First-principles data

compound, space group, theory, lowest optical phonon frequency at Γ (imaginary shown as negative) [cm-1]
Ba3CaMg, Cmcm, PET-MAD-S 1.6 (machine-learned potential), 30.47
tetragonal TiCoNiZn, #119, PBEsol, 187.0
tetragonal RhAl4Ge, #141, MACE-MPA-0 (machine-learned potential), 106.1
ScCoH3, Cmcm, PET-OMat-S (machine-learned potential), 164.5
rhombohedral CoRhF6, #148, CHGNet 0.3.0 (machine-learned potential), 97.68
Co7Pt3, C2/m, r2SCAN, 79.63
tetragonal Ti4MoCo3, #123, EAM (force field), 92.32
cubic TiMn2Sb, #225, PET-OMat-S (machine-learned potential), 215.8